First-principles data

vdW-DF2 gives the (101) surface of rutile MoO2 (P42/mnm) (10.4 Å film) a total magnetic moment per atom of 0.32 Bohr magnetons per atom.
DFT (LDA) gives Cs₂Rh₂NiS₄(1 1 0) surface (Fmmm) (5.1 Å thick) a total magnetic moment per atom of 0.09 Bohr magnetons per atom.
DFT (r2SCAN) predicts that the (100) surface of PuIr2Si2 (P4/nmm) (8.2 Å film) (remark: not the ground state) has a total magnetic moment per atom of 1.04 Bohr magnetons per atom.
r2SCAN+rVV10 gives NiVO₄(0 0 1) surface (C2/m) (12.0 Å thick) a total magnetic moment per atom of 0.17 Bohr magnetons per atom.
DFT (r2SCAN) gives the (11-20) surface of CoPtNiAl (R3m) (5.4 Å film) a total magnetic moment per atom of 0.61 Bohr magnetons per atom.
hybrid DFT (HSE06) predicts that Cs₄CrTe₄(1 1 0) surface (I4̄2m) (15.9 Å thick) has a total magnetic moment per atom of 0.22 Bohr magnetons per atom.
TM predicts that NdCu₂In(1 1 0) surface (Fm3̄m) (4.7 Å thick) has a total magnetic moment per atom of 0.96 Bohr magnetons per atom.
r2SCAN+rVV10 predicts that Ti₂MnSeS₅ (Cm) has a total magnetic moment per atom of 0.33 Bohr magnetons per atom.
DFT (r2SCAN) gives Ca2VO4 (Pbam) a total magnetic moment per atom of 0.14 Bohr magnetons per atom.
PBEsol+SOC gives GdCu₂ (Fd3̄m) a total magnetic moment per atom of 2.43 Bohr magnetons per atom.
PBEsol+U predicts that a (001)-cut slab of thulium (~8 Å thick, outermost Tm replaced by Y) (remark: doubtful) has a total magnetic moment per atom of 0.34 Bohr magnetons per atom.
rev-vdW-DF2 gives neodymium oxybromide (P4/nmm) a total magnetic moment per atom of 1.00 Bohr magnetons per atom.
DFT (r2SCAN) predicts that the (11-20) surface of Ir3Co4 (R3m) (6.6 Å film) has a total magnetic moment per atom of 1.29 Bohr magnetons per atom.
DFT (PBEsol) predicts that PtNiO₂(112̄0) surface (R3̄m) (8.5 Å thick) (remark: not the ground state) has a total magnetic moment per atom of 0.20 Bohr magnetons per atom.
hybrid DFT (HSE06) gives Sc5Co4Sn (P4/mmm) (remark: doubtful) a total magnetic moment per atom of 0.14 Bohr magnetons per atom.
optB88-vdW gives CaCoNiGe₂(1 0 0) surface (I4̄m2) (5.9 Å thick) a total magnetic moment per atom of 0.06 Bohr magnetons per atom.
DFT (LDA) gives CeRh₂Ge₂ (I4/mmm) (remark: doubtful) a total magnetic moment per atom of 0.11 Bohr magnetons per atom.
DFT (PBEsol) gives Pr2Pt2In (P4/mbm) a total magnetic moment per atom of 0.82 Bohr magnetons per atom.
DFT (r2SCAN) predicts that VBiO₃(1 0 0) surface (Pnma) (8.4 Å thick) has a total magnetic moment per atom of 0.40 Bohr magnetons per atom.
DFT (PBEsol) predicts that BaSr₂Fe₂O₆(1 0 1) surface (I4/mmm) (3.8 Å thick) (remark: not the ground state) has a total magnetic moment per atom of 0.91 Bohr magnetons per atom.
DFT (r2SCAN) predicts that LiCrSe₂(112̄0) surface (R3̄m) (3.7 Å thick) has a total magnetic moment per atom of 0.75 Bohr magnetons per atom.
DFT (PBEsol) predicts that SmCo₂Ge₂ (I4/mmm) has a total magnetic moment per atom of 1.16 Bohr magnetons per atom.
DFT (r2SCAN) predicts that K₂AgVCl₆ (P3̄m1) has a total magnetic moment per atom of 0.20 Bohr magnetons per atom.
rVV10 predicts that a 2D form of NbCo₂Te₃ (P2₁/m) (1-layer) has a total magnetic moment per atom of 0.34 Bohr magnetons per atom.